First-principles data

Crystal & Case & Method & Result \\
\hline
clean (0001) facet of Ru & tetrakis(dimethylamido)hafnium adsorbed on a full inhibitor layer of butanoic acid (bound by nPrCOOH → C4H7O2* + ½ H2; 6.3 per nm²), less one molecule per cell,, lateral cell area: 1.57 nm² & r²SCAN+rVV10 & smallest adsorbate–inhibitor H–H separation 2.25 angstrom; z(Hf, precursor) − z(top heavy atom, undisturbed layer) 3.8 angstrom; sum of the Bader net atomic charges over the adsorbed molecule 0.01 e \\
bare (100) face of TiN & tricarbonyl(trimethylenemethane)ruthenium adsorbed on a full inhibitor layer of benzotriazole (bound by benzotriazole → C6H4N3* + ½ H2; 5.0 per nm²), less one molecule per cell,, lateral cell area: 1.78 nm² & r²SCAN+rVV10 & smallest adsorbate–inhibitor H–H separation 2.22 angstrom; z(Ru, precursor) − z(top heavy atom, undisturbed layer) 3.3 angstrom; sum of the Bader net atomic charges over the adsorbed molecule 0.00 e \\
clean (110) facet of W & methoxo(methyl)bis(methylcyclopentadienyl)hafnium adsorbed on a full inhibitor layer of bis(dimethylamino)dimethylsilane (bound by SiMe2(NMe2)2 → SiC4H12N* + C2H6N*; 1.3 per nm²), lateral cell area: 1.48 nm² & r²SCAN+rVV10 & smallest adsorbate–inhibitor H–H separation 2.01 angstrom; z(Hf, precursor) − z(top heavy atom, undisturbed layer) 3.2 angstrom; sum of the Bader net atomic charges over the adsorbed molecule -0.01 e \\